Formula & Symmetry & System & Theory & Remark & Result \\
\hline
TlLiBr$_4$ & C2/m & - & HSE06+D3(BJ) & - & atomic volume 26.9 Å³/atom \\
SnGeS$_2$ & Pmc2$_1$ & m/n superlattice, m = 1, n = 1 & r2SCAN+rVV10 & - & atomic volume 22.6 Å³/atom \\
Cu$_2$C$_2$N$_2$SeS & P3m1 & m/n superlattice, m = 1, n = 1 & HSE06 hybrid DFT & - & atomic volume 19.2 Å³/atom \\
ZrTiGe2 & Pmma & - & WC & - & enthalpy of formation -0.59 eV per atom \\
Cr2Mn3Al & P4/mmm & - & optB86b-vdW & - & electronic DOS in a window of about ±0.4 eV centered on the Fermi energy 0.881 states/eV per atom \\
VTiN$_2$ & R$\bar{3}$m & m/n superlattice, m = 1, n = 1 & r2SCAN meta-GGA & - & electronic DOS in a window of about ±0.4 eV centered on the Fermi energy 0.568 states/eV per atom \\
Ba$_4$Sb$_2$Sn$_2$AsP & P$\bar{1}$ & m/n superlattice, m = 2, n = 2 & r2SCAN meta-GGA & - & atomic volume 38.8 Å³/atom \\
NbTaB$_4$ & P6/mmm & m/n superlattice, m = 2, n = 2 & PET-OMAD-S (machine-learned potential) & - & VRH shear modulus G 187.0 GPa; Young's modulus (Voigt–Reuss–Hill average) 453.5 GPa; elastic stiffness coefficient c$_{11}$ 525.7 GPa; elastic stiffness coefficient c$_{12}$ 112.5 GPa; elastic stiffness coefficient c$_{13}$ 180.3 GPa; elastic stiffness coefficient c$_{33}$ 376.8 GPa \\
CdMg$_3$Ba$_4$ & Im$\bar{3}$m & - & PBEsol+D3(BJ) & doubtful: it includes the strain energy of another functional's geometry & enthalpy of formation -0.07 eV per atom \\
Cu$_4$SmLaMg$_2$ & P$\bar{6}$m2 & m/n superlattice, m = 1, n = 1 & SevenNet-0 (machine-learned potential) & - & atomic volume 20.0 Å³/atom \\
Al$_2$IrCoBe$_8$ & P$\bar{4}$m2 & m/n superlattice, m = 1, n = 1 & HSE06 hybrid DFT & - & strong-absorption onset (α = 10 μm⁻¹) 1.422 eV; spectral reflectance at 589 nm 45.25 %; optical constant n at 589 nm 4.760; imaginary part of the refractive index at 589 nm 1.264; optical constant n at 193 nm 2.320; imaginary part of the refractive index at 193 nm 2.529 \\
Ir$_2$VTa & P4/mmm & m/n superlattice, m = 4, n = 4 & PET-OMat-S (machine-learned potential) & - & enthalpy of formation -0.53 eV per atom \\